HISS predicts that monoclinic Y2NiF8 in C2/m has a calculated maximum bandgap in the neighbourhood of the Fermi energy of 7.849 eV, a calculated energy gap between occupied and unoccupied states of 7.849 eV and a largest single-site spin moment (m_max) of 1.808 Bohr magnetons. r2SCAN+D3(BJ) predicts that triclinic CdHg5S6 in P1 has a calculated maximum bandgap in the neighbourhood of the Fermi energy of 1.533 eV and a calculated energy gap between occupied and unoccupied states of 1.533 eV. HSE06 gives α-CuI2O6 (remark: doubtful) a calculated maximum bandgap in the neighbourhood of the Fermi energy of 3.485 eV. mBJ predicts that tetragonal Pb4Se3Te in I4/mmm has a calculated maximum bandgap in the neighbourhood of the Fermi energy of 0.770 eV and a calculated energy gap between occupied and unoccupied states of 0.770 eV.